Computed values

Compound	Symmetry	System	Functional	Remark	Result
Mo₆AlGe	Pm-3, no. 200	-	DFT (PBEsol)	-	heat of formation -0.24 eV per atom
Mo₃SSe₄Te	Cm, no. 8	-3.6% biaxial strain in the (100) plane, other dimensions held	r2SCAN+D3(BJ)	-	average nearest-neighbor distance 2.481 Å; shortest Se–X distance (X in the first shell) 2.494 Å; longest Se–X distance (X = first-shell neighbor) 2.522 Å
HfZrCSb	P-6m2	-	r2SCAN+D3(BJ)-ATM+SOC	-	heat of formation -0.92 eV per atom
CuHg₂AlSe₄	I-42m, no. 121	-	PET-OMat-S (machine-learned potential)	-	lowest q = 0 optical phonon frequency ν_opt (minus sign if imaginary) 29.37 cm-1; Tr(κ_L)/3 at room temperature 1.063 W m-1 K-1; κ_ph(300 K) perpendicular to the c axis 1.196 W m-1 K-1; κ_L along the c axis at room temperature 0.796 W m-1 K-1; average lattice thermal conductivity of the isotopically pure crystal at room temperature 1.066 W m-1 K-1
TiCo₂Ni	P4/mmm, no. 123	-	MACE-MPA-0 (machine-learned potential)	without LO-TO splitting	highest phonon wavenumber at q = 0 (without LO–TO splitting) 289 cm-1
IrRhZnSi	F-43m	-	vdW-DF-C09	-	theoretical band-gap energy 0.00 eV
MgMoNi₂C	P4/mmm, no. 123	-	MVS	-	electronic density of states near the Fermi level (within about 0.2 eV) 0.640 states/eV per atom; spin polarization near the Fermi level -69.01 %; maximum atom-resolved spin moment 0.794 μB
AuZnIn	F-43m, no. 216	-	r2SCAN meta-GGA	doubtful: two programs disagree under PBEsol	EPC constant λ 0.537
RbK₃Zn₂As₂H₂	Pm, no. 6	-1.2% uniaxial strain along [001]	DFT (PBEsol)	-	lowest q = 0 optical phonon frequency ν_opt (minus sign if imaginary) 47.87 cm-1; ε_∞ (isotropic average) 6.000; isotropically averaged refractive index n(λ → ∞) 2.450
Fe2RuGa3	P4/mmm	-	r2SCAN meta-GGA	doubtful: it relaxed to a cell whose proportions differ from the given one's by over 8%	mean atomic volume 13.0 Å^3/atom
W2N	P63/mmc	-0.8% biaxial strain in the (0001) plane	PET-OMAD-S (machine-learned potential)	-	mean atomic volume 11.8 Å^3/atom
ScHfN	P-6m2, no. 187	-	DFT (PBEsol)	-	mean atomic volume 15.1 Å^3/atom
ZnYPd2	P4/mmm	-	PET-OMat-S (machine-learned potential)	-	second-order elastic constant C44 32.09 GPa; ν_H 0.361; polycrystalline P-wave velocity 4.118 km s⁻¹; polycrystalline shear wave velocity 1.922 km s⁻¹; elastic Debye temperature θ_D 245.3 K
Al₇P₃As₃Sb	R3m, no. 160	-	HISS+SOC	-	theoretical band-gap energy 0.75 eV
TaTiW8	P-1	-	DFT (PBEsol)	-	polycrystalline P-wave velocity 5.042 km s⁻¹; polycrystalline shear wave velocity 2.643 km s⁻¹; elastic Debye temperature θ_D 350.9 K
KAs4O6Cl	P6/mmm	-	DFT (PBEsol)	-	lowest q = 0 optical phonon frequency ν_opt (minus sign if imaginary) 11.66 cm-1